Calculations on an interstitial H atom complexed with a C-for-Si substitution (H_i–C_Si) in quartz (SiO2) [P3221] (net spin 1 μB at charge 0 and 0 μB at charge -1, in a metastable form at charge 0) with HISS (remark: one charge is never the lowest (negative U); such values missed their lab check) yield a full width at half maximum of the emission band at 0 K for hole capture at charge -1 of 0.60 eV.

With transition-state theory with Eckart tunneling on ωB97M-V//ωB97X-D3(BJ), we obtain for the gas-phase ligand exchange MoHCp(CO)3 + SiH3N(CH3)2 → Mo(N(CH3)2)Cp(CO)3 + SiH4 (remark: not checked against measurements; part of the path wasn't followed, so the barrier may be higher) a common logarithm of the limiting high-pressure reaction probability per collision at 100 °C of -41.7, a common logarithm of the limiting high-pressure reaction probability per collision at 200 °C of -34.4, a common logarithm of the limiting high-pressure reaction probability per collision at 300 °C of -29.6 and a common logarithm of the limiting high-pressure reaction probability per collision at 400 °C of -26.2.

Calculations on the gas-phase oxidative addition Ru(cymene) + HBr → RuH(cymene)Br (cymene: p-cymene) with PBE0-D3(BJ)//ωB97X-D3(BJ) (ωB97X-V for some structures) (remark: the same calculation in ωB97M-V missed its lab check on activation energies; spin-contaminated) yield a ΔH‡(298 K) relative to separated reactants on the singlet surface of -25.3 kJ mol⁻¹.

Calculations on B on Si's site with added H near the interface of nitrided SiO2 on 4H-SiC(11-20) (1.9 Å into the 4H-SiC from interface 1) with HSE06 (remark: one site in one model; shallow levels aren't counted) yield a q (stable for all EF in the 4H-SiC gap) of 0.00 e.